DFT results

Task: estimate the transition-state theory on r2SCAN+rVV10 result for the reaction Y(MeCp)3 → C18H20Y* + H* (by C-H scission; Y(MeCp)3 = tris(methylcyclopentadienyl)yttrium) at a full inhibitor layer of aniline (bound by aniline → C6H6N* + ½ H2; 2.7 per nm²) on bare W(110) (1.48 nm² cell, gas at 10 Pa) (remark: not checked against measurements; the inhibitors move aside, over an unknown barrier; with estimated vibrations).
Answer: Arrhenius activation energy Ea with the adsorbed state as initial state, T = 250 °C 0.94 eV, log10 of the frequency factor for reaction of the adsorbed molecule in s⁻¹ at 250 °C 11.4, log10 k_fwd (k_fwd in s⁻¹, adsorbed reactant) at 250 °C 2.4, log10 kr (reverse reaction, kr in s⁻¹) at 250 °C 6.4 and log10 of the fraction of impinging molecules that react at 250 °C -6.4

Task: estimate the HSE06-D3(BJ)//r2SCAN+rVV10 result for the reaction Hf(NMe2)4 → HfC8H24N4(H)* (in which the surface's O-H bond parts, with what it took from the surface in brackets; Hf(NMe2)4 = tetrakis(dimethylamido)hafnium) at a full inhibitor layer of butanoic acid (bound by nPrCOOH + OH* → C4H7O2* + H2O; 5.0 per nm²), less one molecule per cell, on amorphous HfO2 surface with an OH density of 6.7 nm⁻² (surface cell area 1.19 nm²) (remark: not checked against measurements; one patch of a glass that a learned potential made).
Answer: apparent activation energy relative to the separated reactants 0.35 eV and ETS − EIS, with the adsorbed state as initial state (IS) 1.24 eV

Q: What does rev-vdW-DF2//r2SCAN+rVV10 give for bis(ethylcyclopentadienyl)ruthenium adsorbed on a full inhibitor layer of pentanenitrile (bound by BuCN → C5H8N* + ½ H2; 2.8 per nm²) on TiN (100), bare (surface cell area 1.78 nm²) (remark: not checked against measurements)?
A: The molecular E_ads, negative for exothermic adsorption is -0.77 eV.

Q: What does rev-vdW-DF2//r2SCAN+rVV10 give for MoO2Cl2 adsorbed on a full inhibitor layer of aniline (bound by aniline → C6H6N* + ½ H2; 4.0 per nm²), less one molecule per cell, on Ru(0001), with a quarter layer of O in hcp hollows (2×2) (1.76 nm² cell) (remark: not checked against measurements)?
A: The molecular E_ads, negative for exothermic adsorption is -1.62 eV.

Task: estimate the r2SCAN+rVV10 result for the reaction AlCl3 → AlCl2* + Cl* at a full inhibitor layer of aniline (bound by aniline → C6H6N* + ½ H2; 5.4 per nm²) on clean copper (111) surface (surface cell area 1.48 nm²) (remark: not checked against measurements; includes a rearrangement of the surface).
Answer: ΔEr for forming the adsorbed products from the non-interacting reactants -0.74 eV

Task: estimate the optB88-vdW//r2SCAN+rVV10 result for the reaction [C6H5N]H* + Ru(EtCp)2 → [C6H5N]Ru(EtCp)* + EtCpH (Ru(EtCp)2 = bis(ethylcyclopentadienyl)ruthenium) at a full inhibitor layer of aniline (bound by aniline → C6H6N* + H*; 1.4 per nm²) on dehydrated surface of amorphous SiO2 bearing strained, exposed Si centers and 1.4 free OH groups per square nanometer (surface cell area 1.45 nm²) (remark: not checked against measurements; one patch of a glass that a learned potential made; the slab has a lower form).
Answer: apparent activation energy relative to the separated reactants 1.61 eV, ETS − EIS, with the adsorbed state as initial state (IS) 2.83 eV, ΔEr for forming the adsorbed products from the non-interacting reactants 0.58 eV and reaction energy including product desorption, relative to the separated reactants 1.66 eV